Computed values

low-density non-crystalline InGaZnO4 (mass density 5.53 g/cm³), In atom (bonded to 6 O; to 5 O without the defect; 2.54 Å from the defect) at interstitial H (charge -1; as a hydroxyl; nearest metals In at 2.5 Å, Ga at 2.6 Å, In at 2.8 Å, In at 2.8 Å and Zn at 2.9 Å) | r2SCAN meta-GGA (remark: such values missed their lab check, which had only other elements; a learned potential made the glass; it may ionize in a larger cell; metals trap two of the electrons, and in HSE06 such forms are almost never as stable as charge +1) | ¹¹⁵In quadrupolar coupling constant C_Q 225 MHz | EFG asymmetry parameter η 0.72